Simulation summary

In2STe (space group #46) (+2.4% biaxial strain in the (001) plane, other dimensions held) was studied in rev-vdW-DF2, where its elastic strain energy equals 6.312 meV per atom and its mean in-plane stress (negative in compression) equals 1.326 GPa.

GeSi2O6 (space group C222) (-1.6% biaxial strain in the (001) plane) was studied in PBEsol, where its elastic strain energy equals 2.757 meV per atom and its mean in-plane stress (negative in compression) equals -1.735 GPa.

Within PET-MAD-S 1.6 (machine-learned potential), C5Si2TiV2 (space group #156) (+0.5% biaxial strain in the (0001) plane) is found to have an elastic strain energy of 0.665 meV per atom and a mean in-plane stress (negative in compression) of 1.853 GPa.

Co3Cu5Pt4 (space group #156) (+0.75% uniaxial strain along [11-20]) was studied in PET-OMat-S (machine-learned potential), where its elastic strain energy equals 0.506 meV per atom and its applied uniaxial stress (σ > 0 for tension) equals 1.638 GPa.

Within PET-OMAD-S (machine-learned potential), MgTi2O4 (space group Fd-3m) (+1.2% uniaxial strain along [111]) is found to have an elastic strain energy of 0.384 meV per atom and an applied uniaxial stress (σ > 0 for tension) of 1.217 GPa.

RbBrCl2 (space group R-3m) (+2% biaxial strain in the (0001) plane, other dimensions held) was studied in PET-OMAD-S (machine-learned potential), where its elastic strain energy equals 2.078 meV per atom and its mean in-plane stress (negative in compression) equals 0.529 GPa.

Ag2GeSSe2 (space group #36) (+2.4% biaxial strain in the (001) plane, other dimensions held) was studied in PET-OMAD-S (machine-learned potential), where its elastic strain energy equals 9.214 meV per atom and its mean in-plane stress (negative in compression) equals 2.497 GPa.

Within MACE-MPA-0 (machine-learned potential), CoNiPd (space group #44) (-0.8% biaxial strain in the (001) plane) is found to have an elastic strain energy of 1.532 meV per atom and a mean in-plane stress (negative in compression) of -2.423 GPa.

Within MACE-MPA-0 (machine-learned potential), FeNiRh2Zr8 (space group #90) (-2.25% biaxial strain in the (001) plane, other dimensions held) is found to have an elastic strain energy of 19.71 meV per atom and a mean in-plane stress (negative in compression) of -7.635 GPa.

Hf2P4Pd4Ti (space group #6) (-0.75% uniaxial strain along [001]) was studied in GAM, where its elastic strain energy equals 0.803 meV per atom and its applied uniaxial stress (σ > 0 for tension) equals -1.877 GPa.

SnGe2C3Si2 (space group P1) (+1.2% biaxial strain in the (001) plane) was studied in r2SCAN, where its elastic strain energy equals 3.261 meV per atom and its mean in-plane stress (negative in compression) equals 3.080 GPa.

copper(I) dicyanamide (space group #63) (+3.6% shear strain between [001] and [100]) was studied in PBEsol+D3(BJ), where its elastic strain energy equals 0.087 meV per atom and its τ_shear equals 0.076 GPa.

Within SevenNet-l3i5 (machine-learned potential), a sheet of AgF (+2% biaxial strain in its plane) is found to have an elastic strain energy of 6.454 meV per atom and an average in-plane stress (tensile positive) of 1.658 N/m.

Within rev-vdW-DF2, WC-type tantalum(III) nitride (+4.5% shear strain between [1-100] and [11-20]) is found to have an elastic strain energy of 15.87 meV per atom and a τ_shear of 10.63 GPa.

silver disilicate (space group #13) (+3% uniaxial strain along [010]) was studied in PET-MAD-S 1.6 (machine-learned potential), where its elastic strain energy equals 1.846 meV per atom and its applied uniaxial stress (σ > 0 for tension) equals 1.448 GPa.

β-diarsenic tritelluride (space group #166) (+2.25% biaxial strain in the (0001) plane, other dimensions held) was studied in vdW-DF-C09, where its elastic strain energy equals 10.73 meV per atom and its mean in-plane stress (negative in compression) equals 2.537 GPa.

Within SevenNet-l3i5 (machine-learned potential), Np (space group P4/nmm) (+2.4% biaxial strain in the (001) plane) is found to have an elastic strain energy of 15.06 meV per atom and a mean in-plane stress (negative in compression) of 5.678 GPa.

Within SevenNet-0 (machine-learned potential), Al3Np (space group #221) (+3% uniaxial strain along [110]) (remark: not the ground state) is found to have an elastic strain energy of 3.085 meV per atom and an applied uniaxial stress (σ > 0 for tension) of 1.645 GPa.

Within PET-OMat-S (machine-learned potential), Ge3Ta5Ti (space group #146) (+1.6% biaxial strain in the (0001) plane) is found to have an elastic strain energy of 5.547 meV per atom and a mean in-plane stress (negative in compression) of 3.032 GPa.

GaMo4Se4Te4 (space group #216) (-1.5% biaxial strain in the (001) plane) was studied in PET-OMat-S (machine-learned potential), where its elastic strain energy equals 4.103 meV per atom and its mean in-plane stress (negative in compression) equals -1.889 GPa.

Within HSE12s, MnNi5 (space group #189) (-2.25% biaxial strain in the (0001) plane, other dimensions held) (remark: doubtful) is found to have an elastic strain energy of 37.68 meV per atom and a mean in-plane stress (negative in compression) of -3.281 GPa.

A15 Cr3Pt (space group Pm-3n) (+2.25% biaxial strain in the (111) plane) was studied in r2SCAN (remark: doubtful), where its elastic strain energy equals 9.950 meV per atom.

Within PBEsol, Se8SnTl4 (space group #160) (-2.25% uniaxial strain along [0001], other dimensions held) is found to have an elastic strain energy of 2.775 meV per atom and an applied uniaxial stress (σ > 0 for tension) of -1.355 GPa.

Within PET-OMAD-S+D3(BJ) (machine-learned potential), gray arsenic (+1% uniaxial strain along [1-100]) (remark: doubtful: it relaxed to a cell whose proportions differ from the given one's by over 8%) is found to have an elastic strain energy of 0.624 meV per atom and an applied uniaxial stress (σ > 0 for tension) of 1.004 GPa.